{"formula": "SiCl₂(a) → SiCl(a) + Cl(a) on the Rh(211) facet", "xc": "harmonic transition-state theory on r2SCAN+rVV10//rev-vdW-DF2", "remark": "the same calculation in rev-vdW-DF2 missed its lab check on barriers; the slab's lower magnetic state isn't used", "200 °C forward rate constant, log10(k/s⁻¹)": 12.1, "300 °C forward rate constant, log10(k/s⁻¹)": 12.2, "400 °C forward rate constant, log10(k/s⁻¹)": 12.2, "log10 of the reverse rate coefficient in s⁻¹ per surface site at 300 °C, for unit coverages of the reacting species": 0.5, "log10 γ at 300 °C, γ = reaction probability per gas-surface collision": 0.0}
{"formula": "surface reaction RuCl(ads) → Ru(ads) + Cl(ads) on Al-terminated RuAl(100)", "xc": "harmonic transition-state theory on RPBE//rev-vdW-DF2", "200 °C forward rate constant, log10(k/s⁻¹)": 5.6, "300 °C forward rate constant, log10(k/s⁻¹)": 6.8, "400 °C forward rate constant, log10(k/s⁻¹)": 7.6, "log10 of the reverse rate coefficient in s⁻¹ per surface site at 300 °C, for unit coverages of the reacting species": 7.2}
{"formula": "decomposition of adsorbed SiCl₂N(C(CH₃)(NCH(CH₃)₂))(CH(CH₃)₂) to adsorbed SiClN(C(CH₃)(NCH(CH₃)₂))(CH(CH₃)₂) and an adsorbed chlorine atom on the Ni termination of δ-Ni₂Si(100) (indexed with b < a < c)", "xc": "harmonic transition-state theory on r2SCAN+rVV10//rev-vdW-DF2", "remark": "the same calculation in rev-vdW-DF2 missed its lab check on barriers; the barrier may be too low, as DFT didn't follow the whole path", "200 °C forward rate constant, log10(k/s⁻¹)": 10.2, "300 °C forward rate constant, log10(k/s⁻¹)": 10.7, "400 °C forward rate constant, log10(k/s⁻¹)": 11.0, "log10 of the reverse rate coefficient in s⁻¹ per surface site at 300 °C, for unit coverages of the reacting species": 5.4}
{"formula": "the reaction CH3C(CH3)NCCH3* → CH3C(CH2)NCCH3* + H* on Si-terminated CoSi2(111)", "xc": "harmonic transition-state theory on RPBE//rev-vdW-DF2", "200 °C forward rate constant, log10(k/s⁻¹)": 3.8, "300 °C forward rate constant, log10(k/s⁻¹)": 5.3, "400 °C forward rate constant, log10(k/s⁻¹)": 6.4, "log10 of the reverse rate coefficient in s⁻¹ per surface site at 300 °C, for unit coverages of the reacting species": 4.1}